Calculations on LiRhAl$_2$ (space group Fm$\bar{3}$m) (ε$_{biax}$ = -1% in the (001) plane) with PBE yield a N(E) within ~0.2 eV of E$_F$ of 0.364 states/eV per atom and a Fermi-surface average of v$_F$ of 8.155 10⁵ m/s.